DFT results

r²SCAN (our DFT code) gives O₂ on an O-precovered Rh monolayer on Ir(111) (3/4 ML O) an O₂ dissociation barrier of 1.04 eV, an energy change on dissociative chemisorption of O₂ of -1.77 eV and a surface work function φ prior to O₂ adsorption of 6.65 eV. HSE06 (VASP) gives O₂ on 3/8 ML O/Pt(111) at a lattice strain of +2% (O* remote from the pair) an O₂ dissociation barrier of 1.11 eV, an energy change on dissociative chemisorption of O₂ of -0.89 eV and a surface work function φ prior to O₂ adsorption of 6.28 eV. the mean of r²SCAN and BEEF-vdW gives O₂ on the (110) face of niobium with 3/8 of a monolayer of O adatoms at sites away from the pair an O₂ dissociation barrier of 0.00 eV, an energy change on dissociative chemisorption of O₂ of -9.35 eV and a surface work function φ prior to O₂ adsorption of 4.69 eV. BEEF-vdW (VASP, free layers: 3, k points: 12, layers: 6) gives O2 on Mo(110), with oxygen at 3/8 ML, beside the pair an O₂ dissociation barrier of 0.00 eV, an energy change on dissociative chemisorption of O₂ of -6.60 eV and a surface work function φ prior to O₂ adsorption of 5.26 eV.